Computed values

r2SCAN+rVV10 gives 1L α-In₂Se₃ (octahedral In down)/Ta (110) (remark: the sheet didn't stay whole) a unrelaxed work of separation of 6.17 J/m², a spacing of 1.93 Å, a work function of the contact of 4.98 eV and a change of vacuum level on adding the sheet of -0.223 eV.

r2SCAN+rVV10 predicts that Cu (100) (Fm3̄m) on CuTe (001) (Pmmn) has a work of separation of 1.12 J/m², a shortest distance across of 2.67 Å and a contact potential of 0.0359 eV.

r2SCAN+rVV10 predicts that TiC (100) (Fm3̄m) on YCuS₂ (100) (Pnma) has a shortest distance across of 1.86 Å and an interface dipole of -0.289 eV.

r2SCAN+rVV10 with HSE06 band edges predicts that CaCN₂ (011̄2) (R3̄m) grown on InSe (0001) (P6₃/mmc) has a valence offset (film less substrate) of 0.00972 eV and a conduction offset (film less substrate) of 3.74 eV.